At the r2SCAN with semicore states level, an O atom (bonded to 1 In and 3 Zn at 1.99 to 2.20 Å) in low-density non-crystalline InGaZnO4 (mass density 5.53 g/cm³) (quenched structure 4, no defects) (remark: such values missed their lab check; a learned potential made the glass) shows a ¹⁷O QCC (C_Q) of -1.71 MHz. According to ωB97X-D3(BJ), gaseous SiFCl (name: chlorofluorosilylene) has a harmonic frequency 1 of 3 (lowest to highest) of 270 cm⁻¹, a harmonic frequency 2 of 3 (lowest to highest) of 535 cm⁻¹ and a harmonic frequency 3 of 3 (lowest to highest) of 860 cm⁻¹. At the CCSD(T)//ωB97X-D3(BJ) level, the gas-phase DEA channel Si2H5Cl + e⁻ → SiH2Cl + SiH3⁻ (parent molecule: chlorodisilane) (remark: not checked against measurements) shows a thermodynamic energy threshold E_thr at 0 K of 1.87 eV. At the rev-vdW-DF2 level, H2(ads) → 2 H(ads) on Ru(0001) covered with 3.9 C2H5 nm⁻² (cell cross-section 1.02 nm^2) (remark: this method missed its lab check on clean surfaces' barriers; an adsorbed state may be short-lived) shows a forward activation barrier from the adsorbed reactant of 0.22 eV.